Calculated properties

With HSE06 on r2SCAN geometries, we obtain for a Ga atom (bonded to 4 O; 3.29 Å from the defect) at interstitial H (charge -1; as a hydroxyl; nearest metals Ga at 2.5 Å, In at 2.8 Å, Zn at 2.8 Å, Zn at 3.2 Å and Ga at 3.3 Å) in amorphous In-Ga-Zn oxide (In:Ga:Zn = 3:1:2) (remark: such values missed their lab check; a learned potential made the glass; it may ionize in a larger cell; metals trap two of the electrons, and in HSE06 such forms are almost never as stable as charge +1) a ⁷¹Ga quadrupolar coupling constant C_Q of -18.8 MHz. With HSE06 on r2SCAN geometries, we obtain for a Ga atom (bonded to 4 O; 3.48 Å from the defect) at an O vacancy holding one H (charge -1; as H on metal; the missing O was bonded to 2 In and 2 Ga; nearest metals Ga at 1.8 Å, Ga at 2.3 Å, In at 2.5 Å, Zn at 3.4 Å and In at 3.5 Å) in amorphous InGaZnO4 quenched at 270 K/ps (remark: such values missed their lab check; a learned potential made the glass; the structure isn't a minimum in HSE06; it may ionize in a larger cell; metals trap two of the electrons, and in HSE06 such forms are almost never as stable as charge +1; includes a lasting rearrangement of the glass) a ⁷¹Ga quadrupolar coupling constant C_Q of 21.9 MHz. Calculations on a Ga atom (bonded to 6 O at 1.92 to 2.06 Å) in amorphous In-Ga oxide (In:Ga = 1:5) (defect-free, quenched sample 2) with LAK on r2SCAN geometries (remark: such values missed their lab check; a learned potential made the glass) yield a ⁷¹Ga quadrupolar coupling constant C_Q of 10.3 MHz. Calculations on a Ga atom (bonded to 4 O; 3.59 Å from the defect) at an O vacancy holding two H (charge 0; as two H on metals; the missing O was bonded to 3 In and 1 Zn; nearest metals In at 2.0 Å, In at 2.2 Å, In at 2.3 Å, Zn at 3.1 Å and Ga at 3.6 Å) in a-In–Ga–Zn–O with cation ratio In:Ga:Zn = 2:1:1 with LAK on r2SCAN geometries (remark: such values missed their lab check; a learned potential made the glass) yield a ⁷¹Ga quadrupolar coupling constant C_Q of -8.3 MHz. Calculations on a Ga atom (bonded to 4 O; 3.31 Å from the defect) at an O vacancy (charge 0; the missing O was bonded to 4 Zn; nearest metals Zn at 1.4 Å, Zn at 1.9 Å, Zn at 1.9 Å, Ga at 3.3 Å and Zn at 3.5 Å) in amorphous Ga-Zn oxide (Ga:Zn = 1:5) with HSE06 on r2SCAN geometries (remark: such values missed their lab check; a learned potential made the glass; the sign means little, as η is near 1) yield a ⁷¹Ga quadrupolar coupling constant C_Q of -17.7 MHz. Calculations on a Ga atom (bonded to 6 O at 1.86 to 2.20 Å) in amorphous In-Ga oxide (In:Ga = 1:2) (defect-free, quenched sample 1) with HSE06 on r2SCAN geometries (remark: such values missed their lab check; a learned potential made the glass) yield a ⁷¹Ga quadrupolar coupling constant C_Q of 29.8 MHz. With HSE06 on r2SCAN geometries, we obtain for a Ga atom (bonded to 4 O; 2.63 Å from the defect) at interstitial H (charge -1; as a hydroxyl; nearest metals Zn at 2.5 Å, Ga at 2.6 Å, In at 2.8 Å, In at 2.9 Å and In at 3.0 Å) in a-In–Ga–Zn–O with cation ratio In:Ga:Zn = 2:3:1 (remark: such values missed their lab check; a learned potential made the glass; metals trap two of the electrons, and in HSE06 such forms are almost never as stable as charge +1; includes a lasting rearrangement of the glass; the sign means little, as η is near 1) a ⁷¹Ga quadrupolar coupling constant C_Q of -20.9 MHz. Calculations on a Ga atom (bonded to 4 O; 3.34 Å from the defect) at an O vacancy (charge 0; the missing O was bonded to 1 In and 2 Ga; nearest metals In at 1.7 Å, Ga at 1.8 Å, Ga at 2.5 Å, Ga at 3.3 Å and In at 3.4 Å) in amorphous In-Ga mixed oxide with a molar In-to-Ga ratio of 2:1 with HSE06 on r2SCAN geometries (remark: such values missed their lab check; a learned potential made the glass; includes a lasting rearrangement of the glass) yield a ⁷¹Ga quadrupolar coupling constant C_Q of 7.9 MHz. With r2SCAN, we obtain for a Ga atom (bonded to 4 O; 3.32 Å from the defect) at interstitial H (charge -1; as a hydroxyl; nearest metals Ga at 2.3 Å, Zn at 2.6 Å, Ga at 2.7 Å, Zn at 2.9 Å and Zn at 3.3 Å) in a-In–Ga–Zn–O with cation ratio In:Ga:Zn = 1:3:2 (remark: such values missed their lab check; a learned potential made the glass; metals trap two of the electrons, and in HSE06 such forms are almost never as stable as charge +1) a ⁷¹Ga quadrupolar coupling constant C_Q of 11.9 MHz and an asymmetry parameter of the nuclear quadrupole interaction of 0.84. Calculations on a Ga atom (bonded to 4 O; to 5 O without the defect; 3.23 Å from the defect) at an O vacancy holding two H (charge 0; as two H on metals; the missing O was bonded to 1 In, 1 Ga and 2 Zn; nearest metals Zn at 2.0 Å, Zn at 2.0 Å, Ga at 2.5 Å, In at 2.8 Å and Zn at 3.1 Å) in a-In–Ga–Zn–O with cation ratio In:Ga:Zn = 2:1:2 with HSE06 on r2SCAN geometries (remark: such values missed their lab check; a learned potential made the glass; includes a lasting rearrangement of the glass) yield a ⁷¹Ga quadrupolar coupling constant C_Q of 22.8 MHz. Calculations on a Ga atom (bonded to 4 O; 3.25 Å from the defect) at interstitial H (charge +1; as a hydroxyl; nearest metals In at 2.5 Å, In at 2.6 Å, Zn at 2.8 Å, In at 3.1 Å and Ga at 3.3 Å) in a-In–Ga–Zn–O with cation ratio In:Ga:Zn = 10:1:1 with r2SCAN (remark: such values missed their lab check; a learned potential made the glass) yield a ⁷¹Ga quadrupolar coupling constant C_Q of 15.0 MHz and an asymmetry parameter of the nuclear quadrupole interaction of 0.81. Calculations on a Ga atom (bonded to 4 O; 3.78 Å from the defect) at an O vacancy holding one H (charge -1; as H on metal; the missing O was bonded to 1 Ga and 2 Zn; nearest metals Ga at 1.5 Å, Zn at 1.7 Å, Zn at 1.8 Å, Zn at 2.7 Å and Ga at 3.3 Å) in a-In–Ga–Zn–O with cation ratio In:Ga:Zn = 1:3:6 with r2SCAN (remark: such values missed their lab check; a learned potential made the glass; metals trap two of the electrons, and in HSE06 such forms are almost never as stable as charge +1) yield a ⁷¹Ga quadrupolar coupling constant C_Q of -7.8 MHz and an asymmetry parameter of the nuclear quadrupole interaction of 0.89.